Calculated properties

Formula; Symmetry; Case; Theory; Remark; Result
reaction CH3CHC(O)CHCCC* + O* → CH2CHC(O)CHCCC* + OH* on the Ir(211) surface; -; -; rev-vdW-DF2; -; "transition-state C–H bond length for the bond being broken 1.32 angstrom; dTS(H-O), forming bond 1.30 angstrom; magnitude of the imaginary frequency at the transition state in the rigid-slab approximation 1229 cm-1; Q_ads^TS (Bader, net) -1.56 e; ΔZPE‡ (forward) -0.14 eV"
3C-SiC; F-43m; Pd on Si's site, charge +2, no free-carrier scattering, 1e20 defects/cm³; PBEsol (partly with r2SCAN force constants) + T-matrix and Boltzmann transport; "the same calculation in r2SCAN missed its lab check on dopants that give free carriers; the defect's scattering is probably a little low; may not be converged in the phonon mesh; from a small supercell, whose images affect the defect strongly"; lattice thermal conductivity at 300 K with defect scattering from force-constant changes only 288 W m-1 K-1
gas-phase ion-pair formation e⁻ + WCl5(NHMe) → WCl5⁻ + NHMe⁺ (rearranged) + e⁻; -; -; r2SCAN-D4//ωB97X-D3(BJ); not checked against measurements; minimum energy thermochemically required for the reaction at 0 K 5.39 eV
gas-phase reaction [InH2(vinyl)]2 → 2 InH2(vinyl); -; -; a collision-limit estimate on ωB97M-V//PBE0-D3(BJ); not checked against measurements; "log₁₀ of the upper-bound high-pressure-limit rate coefficient in s⁻¹ at 200 °C 10.0; log₁₀ of the upper-bound high-pressure-limit rate coefficient in s⁻¹ at 300 °C 11.6; log₁₀ of the upper-bound high-pressure-limit rate coefficient in s⁻¹ at 400 °C 12.8"
Ta_W in W(110) (site depth 2.2 Å); -; -; r2SCAN+rVV10 on rescaled rev-vdW-DF2 geometries; the same calculation in rev-vdW-DF2 missed its lab check on pure metals; "substitutional formation energy E_form (Ta supplied by solid tantalum, W removed to solid tungsten) -0.49 eV; ΔE_seg (this site minus the equivalent site at 4.4 Å depth) 0.04 eV"
α-cristobalite SiO2(101) with 2.4 OSiMe3 and 2.4 OH per nm²; -; "C atom (in a molecule with no bond to the surface; bonded to 3 H and C) of intact adsorbed EtOH, coverage 0.61 per nm²"; r2SCAN ΔSCF on r2SCAN+rVV10 geometries; "its lab check passed, but had no case like this; one of several forms of this termination"; C 1s binding energy (referenced to the vacuum level of the adsorbate-free surface, calibrated to one measured line) 289.84 eV
monoclinic HfO2; P21/c; In on the Hf site next to Si on the Hf site, charge -1, C1 symmetry, local vibrational mode: the 2nd highest of 2, mainly a stretch of O-Si; r2SCAN; may lie within the host's longitudinal optical band; "fractional contribution to the kinetic energy of the mode from one oxygen atom located 1.66 Å from the defect silicon 0.55; proportion of the vibrational mode's kinetic energy localised on the silicon of the defect 0.23; fractional contribution to the kinetic energy of the mode from one oxygen atom located 1.70 Å from the defect silicon 0.08"
the gas-phase dissociative electron attachment e⁻ + TiH2F → TiH2⁻ + F; -; -; PBE0-D3(BJ)//ωB97X-D3(BJ); "not checked against measurements; a ground state's spin is unsure"; minimum energy thermochemically required for the reaction at 0 K 5.51 eV